compound & space group & case & theory & remark & result \\
\hline
amorphous SiO2 surface carrying 4.1 × 10¹⁴ OH/cm² & - & band of the symmetric Si-Cl stretch of Cl bonded to Si (mixed with the skeletal bend at Si bonded to two Cl, O and Si; Si-Si stretch of Si bonded to three Cl and Si; the lower in wavenumber of 2 such; one mode per cell) at the reacting site after the step O-H* + Si2Cl6 → O-Si(SiCl3)Cl2* + HCl (SiCl3 = trichlorosilyl), 1.5 nm² cell & PBEsol & such values missed their lab check in r2SCAN+rVV10; one small patch, and a learned potential made the glass; the product may have lower forms; less sure, as it couples to atoms that were held & harmonic vibrational frequency 368 cm⁻¹ \\
Si0.5Ge0.5(100) with every dimer's Si capped by OH and its Ge by H, the OH groups on alternate sides of the row & - & band of the Ge-H stretch of GeH bonded to Ge and two Si (one mode per cell) at the reacting site after the step O-H* + SiMe3(NMe2) → O-SiMe3* + HNMe2, 1.2 nm² cell & rev-vdW-DF2 & one random arrangement of the alloy; the product may have lower forms & harmonic vibrational frequency 1978 cm⁻¹ \\
zinc blende TeZn & - & nearest-neighbor H_{i}–H_{i} pair, charge 0, nearly D2d symmetry, local vibrational mode: the 3rd highest of 4, mainly a rattling of the whole H2 molecule & HSE06 at r2SCAN's lattice & - & vibrational wavenumber in the harmonic approximation using a cell with 64 sites and a single k point 530 cm⁻¹ \\
clean Ru(0001) surface & - & band of the Ru-F stretch of F bonded to Ru and W (mixed with the Ru-W stretch of W bonded to four F and three Ru; one mode per cell) at the reacting site before the step WF4* → WF3* + F* (earlier: WF6 dissociates at its bond to F, then the fragment gives F to the face), 1.0 nm² cell & r2SCAN+rVV10 & such values missed their lab check in r2SCAN+rVV10 & harmonic vibrational frequency 306 cm⁻¹ \\
sphalerite SeZn & - & nearest-neighbor In_{Zn}–Cl_{Se} pair, charge 0, Cs symmetry, local vibrational mode: the only one & HSE06 at r2SCAN's lattice & the structure may be metastable in r2SCAN & vibrational wavenumber in the harmonic approximation using a cell with 64 sites and a single k point 270 cm⁻¹ \\
bare Si(001)-2×1 & - & band of the antisymmetric Ge-H stretch of GeH2 bonded to Ge (one mode per cell) at the reacting site after the step Ge2H6(g) → Ge2H5* + H* (at neighbouring atoms of two dimers in one row (bare Si and bare Ge)), 2.4 nm² cell & rev-vdW-DF2 & the product may have lower forms & harmonic vibrational frequency 2089 cm⁻¹ \\
rhombohedral AlLaO3 & R-3c & nearest-neighbor H_{i}–Hf_{Al} pair, charge 0, C1 symmetry, local vibrational mode: the 2nd highest of 3 found about its light atoms & HSE06 at r2SCAN's lattice & - & harmonic frequency 1450 cm⁻¹ \\
zinc blende GaP & - & nearest-neighbor Zn_{Ga}–Si_{Ga} pair, charge 0, Cs symmetry, local vibrational mode: the highest of 3, mainly a stretch of P-Si & PBEsol at r2SCAN's lattice & - & vibrational wavenumber in the harmonic approximation using a cell with 64 sites and a single k point 455 cm⁻¹ \\
hydroxylated monoclinic ZrO2(-111), with 4.5 bridging OH per nm² & - & band of the bend of OH bonded to Hf and two Zr (the lower in wavenumber of 2 such; one mode per cell) at the reacting site after the step O-H* + O-HfCl3* → (O)2HfCl2* + HCl (earlier: HfCl4 binds at O-H and loses Cl as HCl), 1.3 nm² cell & rev-vdW-DF2 & such values missed their lab check in r2SCAN+rVV10; the product may have lower forms & harmonic vibrational frequency 586 cm⁻¹ \\
bare Mo(110) & - & band of the Mo-C stretch of C bonded to three Mo and O (one mode per cell) at the reacting site after the step CoCp(CO)2 → Co(C5H5)(CO)* + CO*, 1.1 nm² cell & rev-vdW-DF2 & such values missed their lab check in r2SCAN+rVV10; the product may have lower forms & harmonic vibrational frequency 387 cm⁻¹ \\
β-Si3N4(0001) covered with NH2 (6.0 nm⁻²) and NH (6.0 nm⁻²) & - & band of the bend of NH bonded to two Si (mixed with the torsion of NH2 bonded to Si; the lower in wavenumber of 2 such; one mode per cell) at the reacting site before the step N-H* + N-HfCl3* → (N)2HfCl2* + HCl (earlier: HfCl4 binds at N-H and loses Cl as HCl), 1.5 nm² cell & rev-vdW-DF2 & such values missed their lab check in r2SCAN+rVV10 & harmonic vibrational frequency 679 cm⁻¹ \\
wurtzite GaN & P6_3mc & nearest-neighbor Va_{Ga}–Al_{Ga} pair, charge -3, C1 symmetry, local vibrational mode: the 3rd highest of 5 found about its light atoms, in a phonon gap & r2SCAN & its lab check passed, but had no case like this & harmonic frequency 464 cm⁻¹; mode wavenumber in the harmonic approximation (one N 1.79 Å from the defect's Al labelled as ¹⁵N rather than ¹⁴N) 459 cm⁻¹ \\